Task: estimate the r²SCAN result for NiPd2Ti in P4/mmm, No. 123 (at a pressure of 9 GPa).
Answer: density of states within about 0.2 eV of the Fermi level 0.398 states/eV per atom and mean Fermi velocity 2.441 10⁵ m/s

Q: What does GGA-PBEsol give for CuNi2Sn in I4/mmm, No. 139?
A: The resistivity at 300 K is 7.5 μΩ cm.

Task: estimate the PET-OMAD-S (machine-learned potential) result for GaIr2Mg in P4/mmm, No. 123 ((100)-plane biaxial strain: +1.5%) (remark: without LO-TO splitting).
Answer: top optical phonon 357 cm⁻¹

Task: estimate the SevenNet-0 (machine-learned potential) result for CoSiSn in P2_1/m, No. 11.
Answer: volume 16.0 Å³ per atom